First-principles data

Rb2BaBeI6 in Cmc21 was studied in DFT (r2SCAN), where its magnetic moment equals 0.00 μB per atom.
orthorhombic LuHf2Ru3Si3 (lutetium hafnium ruthenium silicide) in Ama2, No. 40 was studied in r²SCAN+rVV10, where its spin polarisation of the current, negative for the minority spin equals 0.0 %, its root-mean-square Fermi velocity equals 5.25 10⁵ m/s, its lowest plasma frequency of any direction equals 1.44 eV, its resistivity times mean free path equals 21.9 10⁻¹⁶ Ω m², its resistivity times mean free path, along the best axis equals 8.7 10⁻¹⁶ Ω m² and its resistivity times mean free path, along the worst axis equals 94.9 10⁻¹⁶ Ω m².
ZnWO2Cl4 in I-4m2 was studied in r²SCAN+D4, where its hole mass in the lightest direction equals 2.38 mₑ, its hole mass in the heaviest direction equals 8.71 mₑ, its holes' distance to the next band at their edge equals 0.00 eV and its mean electron mass within the layers equals 0.19 mₑ.
Within a constant relaxation time in r²SCAN with spin-orbit coupling, trigonal K-Li-Zn-Bi compound KLiZn2Bi2 in P-3m1, No. 164 (temperature: 300) is found to have a Seebeck coefficient without doping at 300 K of -47 μV/K.
rhombohedral KBO2 in R-3c, No. 167 was studied in DFT (r2SCAN), where its density equals 2.40 g/cm³, its energy above competing phases equals -49 meV/atom and its cohesive energy equals 5.65 eV/atom. Experiment gives it a density of 2.3 g/cm³ (298 K).
Within the Bethe-Salpeter equation (on r²SCAN's bands), rhombohedral NHF6 in R3m, No. 160 is found to have a binding energy of the lowest singlet exciton by the Bethe-Salpeter equation of 2.252 eV, a height of the first bright exciton above the lowest singlet of 0.000 meV and a total oscillator strength of the first bright exciton of 0.65 per nm³.
Within Boltzmann equation in r²SCAN, tetragonal La4Ac2O6Te3 in I4/mmm, No. 139 (temperature: 300) is found to have a mean lattice thermal conductivity at 300 K by the Boltzmann equation in r2SCAN of 6.30 W/(m K) and a share of the lattice thermal conductivity that is tunnelling between modes at 300 K by the Boltzmann equation in r2SCAN of 3 %.
orthorhombic Cs2BaCdSb2 (cesium barium cadmium antimonide) in Pmc21, No. 26 (temperature: 300) was studied in r²SCAN+rVV10, where its share of the heat-carrying phonons' scattering that is by four-phonon collisions at 300 K by the Boltzmann equation in r2SCAN equals 10 % and its free path beyond which half of the heat is carried at 300 K by the Boltzmann equation in r2SCAN equals 12.1 nm.
trigonal LiHfCuP2 (lithium hafnium copper phosphide) in P3m1, No. 156 was studied in DFT-LDA, where its volume equals 14.7 Å³ per atom.
orthorhombic SrZrO3 (strontium zirconium oxide) in Pnma, No. 62 was studied in hybrid DFT (HSE06), where its computed band gap equals 5.31 eV.
NaSc4Se5 in R3m was studied in DFT (PBEsol), where its magnetic moment equals 0.00 μB per atom.
tetragonal CsPd2P2 (cesium palladium phosphide) in I4/mmm, No. 139 was studied in DFT (PBEsol), where its density equals 5.82 g/cm³ and its states at Fermi level equals 0.45 per eV per atom.
Within r²SCAN+rVV10, tetragonal NaGaTe2 (sodium gallium telluride) in I-42d, No. 122 is found to have a volume of 32.9 Å³ per atom.
PbFCl-type SrIF was studied in DFT (r2SCAN), where its density equals 4.66 g/cm³, its energy above competing phases equals -47 meV/atom and its cohesive energy equals 4.45 eV/atom.
triclinic CaHgB4O8 in P-1, No. 2 was studied in hybrid DFT (HSE06), where its formation energy equals -2.34 eV per atom.
beta-cristobalite SiO2 in I-42d was studied in DFT (r2SCAN), where its magnetic moment equals 0.00 μB per atom.